{"formula": "V_Si(H)_4 complex in the near-interface region of Si4O5N2 on Si(001)", "case": "distance from interface 1 into the Si: 1.0 Å", "xc": "HISS", "remark": "one site in one model; one charge is only metastable; the same calculation in HSE06 missed its lab check", "transition level above valence band of Si (+2/0) [eV]": -0.08}
{"formula": "gaseous TeCl(SMe)", "case": "name: chloro(methanethiolato)tellurium", "xc": "binary-encounter-Bethe (BEB) theory on G0W0 levels//ωB97X-D3(BJ)", "remark": "not checked against measurements", "electron-impact ionization rate coefficient (Maxwellian electrons, kT = 2 eV) [m³/s]": 8.2e-16, "electron-impact ionization rate coefficient (Maxwellian electrons, kT = 3 eV) [m³/s]": 5.5e-15, "electron-impact ionization rate coefficient (Maxwellian electrons, kT = 5 eV) [m³/s]": 3e-14, "electron-impact ionization rate coefficient (Maxwellian electrons, kT = 10 eV) [m³/s]": 1.3e-13}
{"formula": "α-cristobalite SiO2(101) with 4.9 single silanols per nm²", "case": "reaction O-Mn(C5H5)* + N2H4 → O-Mn(NHNH2)* + CpH (co-reactant's ligand exchange; following O-H* + MnCp2 → O-Mn(C5H5)* + CpH; the grafted Mn is bonded to one O and one OH of the surface), 1.63 nm² cell", "xc": "transition-state theory on RPBE//r2SCAN+rVV10", "remark": "r2SCAN+rVV10 missed its lab check on barriers; the reference surface isn't in its lowest form", "log10 of the rate of crossing the barrier in s⁻¹ (from the gas at 1 Torr, per free site, 100 °C)": -5.9, "log10 of the rate of crossing the barrier in s⁻¹ (from the gas at 1 Torr, per free site, 200 °C)": -4.6, "log10 of the rate of crossing the barrier in s⁻¹ (from the gas at 1 Torr, per free site, 300 °C)": -3.6, "log10 of the rate of crossing the barrier in s⁻¹ (from the gas at 1 Torr, per free site, 400 °C)": -3.0, "log10 of the rate constant of crossing the barrier in s⁻¹ (from the adsorbed state, 100 °C)": 3.1, "log10 of the rate constant of crossing the barrier in s⁻¹ (from the adsorbed state, 200 °C)": 5.0}
{"formula": "Zr_B in free-standing monolayer h-BN", "xc": "dielectric-dependent range-separated hybrid r2SCAN", "remark": "the electrons may not be bound; the conduction band edge is a weakly bound state; such values missed their lab check", "transition level below conduction band (0/-1) [eV]": 1.14}
{"formula": "wurtzite AlN", "sg": "P63mc", "case": "Be on Al's site next to Ca on Al's site, charge -1, spin 1/2, about C1 symmetry, nucleus: Al with 4 N at 1.88 to 1.90 Å, 4.35 Å from the atom with the most spin", "xc": "PBEsol on HSE06 geometries", "remark": "the isotropic part lacks core polarization", "isotropic ²⁷Al hyperfine coupling a [MHz]": 7.60, "axial ²⁷Al hyperfine coupling b (A∥ = a + 2b) [MHz]": 3.66}
{"formula": "amorphous oxide of In and Zn in the atomic ratio 2:1", "case": "O atom (bonded to 3 In and 1 Zn; 3.32 Å from the defect) at an O vacancy (charge +2; the missing O was bonded to 2 In and 1 Zn; nearest metals In at 2.4 Å, Zn at 2.6 Å, In at 2.8 Å, In at 3.0 Å and In at 3.1 Å)", "xc": "HSE06 on r2SCAN geometries", "remark": "such values missed their lab check; a learned potential made the glass; the sign means little, as η is near 1", "quadrupole coupling C_Q of ¹⁷O [MHz]": -2.55}
{"formula": "Sn-doped InGaZnO4 (R3m, 25% of Zn sites substituted, 3.1×10²¹ cm⁻³)", "case": "crystalline, Ga and Zn in distinct layers, ordered neutral dopants, lattice constants fixed at pristine r2SCAN values, dopant site symmetry m, SOC neglected", "xc": "r²SCAN", "remark": "not checked against measurements; the host is distorted throughout the cell; another form is close in energy, and other methods may prefer it; one dopant per cell can't show mixed charge states", "number of free carriers per dopant in the host's bands": 0.00}
{"formula": "HfB2", "sg": "P6/mmm, hexagonal", "case": "rhenium diffusion by exchange with a vacancy, occupying the Hf lattice site, associated with a missing Hf atom", "xc": "RPBE on r2SCAN geometries", "remark": "the same calculation in r2SCAN missed its lab check; may not be converged with the cell's size", "activation energy of diffusion at a fixed vacancy concentration [eV]": 5.01}
{"formula": "aqueous conversion of [La(SO4)2(H2O)7]⁻ (capped square antiprismatic, singlet, ligand bound by 2 sulfuryl O) to [La(SO4)2(H2O)6]⁻ (capped square antiprismatic, singlet, ligand bound by 3 sulfuryl O)", "case": "balanced by liquid water; ligand, in any protonation state: sulfate", "xc": "ωB97M-V/SMD//B3LYP-D4 with 12 explicit outer waters and a learned potential's vibrations", "remark": "not checked against measurements; unsure by about 10 kJ/mol", "standard Gibbs energy change at 25 °C [kJ/mol]": 0.0}
{"formula": "amorphous oxide of Ga and Zn in the atomic ratio 5:1", "case": "Ga atom (bonded to 4 O; 3.98 Å from the defect) at an O vacancy (charge 0; the missing O was bonded to 3 Ga; nearest metals Ga at 1.5 Å, Ga at 1.6 Å, Ga at 2.1 Å, Ga at 3.6 Å and Ga at 3.7 Å)", "xc": "r²SCAN", "remark": "not checked against measurements; a learned potential made the glass; with the core hole its sign may differ", "initial-state Ga 1s binding-energy shift (relative to its element's mean in the defect-free film) [eV]": -0.17, "initial-state Ga 1s binding-energy shift (relative to the same atom without the defect) [eV]": -0.14}
{"formula": "amorphous InGaZnO_x (In/Ga/Zn molar ratio 4/1/1)", "case": "In atom (bonded to 4 O; to 6 O without the defect; 2.62 Å from the defect) at an O vacancy holding one H (charge +1; as H on metal; the missing O was bonded to 4 In; nearest metals In at 2.1 Å, In at 2.3 Å, In at 2.5 Å, In at 2.6 Å and Ga at 3.3 Å)", "xc": "r²SCAN", "remark": "such values missed their lab check, which had only other elements; a learned potential made the glass", "quadrupole coupling C_Q of ¹¹⁵In [MHz]": -248, "field-gradient asymmetry η": 0.47}
{"formula": "wurtzite GaN", "case": "phosphorus-fluorine pair (P_N–F_i), charge +1, Cs symmetry, atom: the defect's F, with 1 P and 1 Ga as neighbours", "xc": "r²SCAN", "on-site force constant (stiffest axis, with all other atoms held) [eV/Å²]": 28.6, "on-site force constant (middle axis, with all other atoms held) [eV/Å²]": 7.24, "on-site force constant (softest axis, with all other atoms held) [eV/Å²]": 4.90}